First-principles data

* Tl2Ga2SSe3 (P3m1, trigonal), at 1 GPa: DFT-LDA volume 24.9 Å³ per atom